DFT results

Formula	Space group	Theory	Result
Cs6VCl8	Fm-3m	r2SCAN+U+rVV10	heat of formation -2.10 eV atom⁻¹
SrAg2AuBr8	P2/m	r2SCAN+rVV10	magnetization 0.032 T; spin polarisation P(EF) -55 %